First-principles data

In2Ga3P4Sb (Cm) was studied in DFT (PBEsol), where its hole mass (harmonic mean over directions) equals 0.121 m_e.

Within DFT-LDA, MgMoN2 (No. 194) (uniaxial [11-20] strain of +1%, laterally clamped) is found to have a hole mass (harmonic mean over directions) of 0.392 m_e, an energy relative to the unstrained cell of 1.581 meV/atom and a uniaxial stress, positive in tension of 5.780 GPa.

AgAlGeS4 (No. 82) (uniaxially strained by -2% along [001]) was studied in vdW-DF-C09, where its hole mass (harmonic mean over directions) equals 1.127 m_e.

Within vdW-DF2, monoclinic zirconium oxide (shear strain of +6.75% between the [100] and [010] directions) (remark: doubtful) is found to have a hole mass (harmonic mean over directions) of 2.540 m_e.

Within DFT (PBEsol), Cs2PbZn2S4 (No. 12) (+1.6% (001) biaxial strain, out-of-plane dimension fixed) is found to have a hole mass (harmonic mean over directions) of 1.174 m_e, a median energy of the optical transitions of 4.972 eV, an energy relative to the unstrained cell of 2.868 meV/atom and a mean in-plane stress, positive in tension of 1.154 GPa.

Hf2SnSSe5 (No. 156) (+2% (0001) biaxial strain, out-of-plane dimension fixed) was studied in rev-vdW-DF2, where its hole mass (harmonic mean over directions) equals 0.664 m_e, its energy relative to the unstrained cell equals 8.225 meV/atom and its mean in-plane stress, positive in tension equals 2.602 GPa.

LiCaBN2 (I-4m2) was studied in AM05+U (remark: doubtful), where its hole mass (harmonic mean over directions) equals 3.196 m_e.

CsAsCl6 (No. 166) was studied in DFT (PBEsol) (remark: doubtful), where its hole mass (harmonic mean over directions) equals 1.679 m_e.

CaZnSe2 (I-42d) was studied in WC, where its hole mass (harmonic mean over directions) equals 0.447 m_e.

Within rev-vdW-DF2, Bi4Zr3O12 (No. 139) is found to have a hole mass (harmonic mean over directions) of 1.667 m_e.

SnGeO3 (No. 148) (uniaxially strained by -1% along [11-20]) was studied in rev-vdW-DF2, where its hole mass (harmonic mean over directions) equals 0.580 m_e, its energy relative to the unstrained cell equals 0.785 meV/atom and its uniaxial stress, positive in tension equals -1.578 GPa.

HgTlN3O6 (No. 146) was studied in r2SCAN meta-GGA, where its hole mass (harmonic mean over directions) equals 1.464 m_e.